Computed values

[r²SCAN with HSE06 band edges] tetragonal PbTiO3 in P4mm, nickel on the titanium site (NiTi) (remark: this method missed its lab check on levels): ZPL of the conduction-band-to-defect transition (initial charge state -1) = 2.37 eV, Franck–Condon shift for electron capture at charge -1 = 0.78 eV, mean phonon energy of the q → q − 1 electron-capture transition with q = -1 = 60 meV, lower-bound estimate of the Huang–Rhys parameter S for electron trapping in charge state -1 = 13.0, classical energy barrier to non-radiative electron capture by the defect in charge state -1 = 0.81 eV, emission FWHM at 300 K for electron capture in charge state -1 = 0.56 eV
[HSE06] ordered Mg0.5Zn0.5Se in P-4m2, carbon on the magnesium site (CMg), an ordered alloy (remark: a charge may not be stable): ZPL for capture of a valence-band hole (initial charge state 0) = 1.71 eV, relaxation energy for hole capture in charge state 0 = 1.75 eV
[r²SCAN with HSE06 band edges] ordered Mg0.25Zn0.75Se in P-43m, nickel at an interstitial site (Ni_i), an ordered alloy (remark: a lower state may be missing): ZPL for capture of a valence-band hole (initial charge state 0) = 1.51 eV, relaxation energy for hole capture in charge state 0 = 0.32 eV, average phonon energy for hole capture in charge state 0 = 25 meV, lower limit on the Huang–Rhys factor for hole capture by a center of charge 0 = 12.8, classical hole capture barrier (q = 0) = 1.11 eV, emission FWHM at 300 K for hole capture in charge state 0 = 0.31 eV
[r²SCAN with HSE06 band edges] ordered Hf0.5Zr0.5O2 in Cmmm, cerium on the zirconium site (CeZr) (remark: not checked against measurements): ZPL for capture of a valence-band hole (initial charge state -1) = 3.58 eV, relaxation energy for hole capture in charge state -1 = 1.02 eV, average phonon energy for hole capture in charge state -1 = 77 meV, lower limit on the Huang–Rhys factor for hole capture by a center of charge -1 = 13.3, classical hole capture barrier (q = -1) = 1.60 eV, emission FWHM at 300 K for hole capture in charge state -1 = 0.69 eV
[DD-RSH-CAM] MgAl2O4 spinel in Fd-3m, Bi on Mg's site: ZPL of the conduction-band-to-defect transition (initial charge state +2) = 6.17 eV, Franck–Condon shift for electron capture at charge +2 = 1.18 eV, mean phonon energy of the q → q − 1 electron-capture transition with q = +2 = 93 meV, lower-bound estimate of the Huang–Rhys parameter S for electron trapping in charge state +2 = 12.6, classical energy barrier to non-radiative electron capture by the defect in charge state +2 = 5.31 eV, Eem (radiative e⁻ capture, initial charge +2) = 5.00 eV
[r²SCAN with HSE06 band edges] ordered Ga0.25Al0.75P in P-43m, bismuth on the gallium site (BiGa), an ordered alloy: ZPL for capture of a valence-band hole (initial charge state 0) = 1.18 eV, relaxation energy for hole capture in charge state 0 = 0.12 eV, emission FWHM at 300 K for hole capture in charge state 0 = 0.19 eV
[r²SCAN+rVV10 with HSE06 band edges] BiSbTe3 in P2/m, arsenic at an interstitial site (As_i), an ordered alloy (remark: an unsure finite-size correction; a lower state may be missing; this method missed its lab check on levels): ZPL of the conduction-band-to-defect transition (initial charge state 0) = 0.35 eV, Franck–Condon shift for electron capture at charge 0 = 0.38 eV, classical energy barrier to non-radiative electron capture by the defect in charge state 0 = 0.00 eV
[DD-RSH-CAM] Bi3SbTe6 in R-3m, carbon on the tellurium site (CTe), an ordered alloy, on the 6c site with 3 Bi neighbours at a mean 3.07 Å (remark: a lower state may be missing; this method missed its lab check on levels): ZPL of the conduction-band-to-defect transition (initial charge state -1) = 0.41 eV, Franck–Condon shift for electron capture at charge -1 = 0.32 eV, mean phonon energy of the q → q − 1 electron-capture transition with q = -1 = 13 meV, lower-bound estimate of the Huang–Rhys parameter S for electron trapping in charge state -1 = 25.3, classical energy barrier to non-radiative electron capture by the defect in charge state -1 = 0.01 eV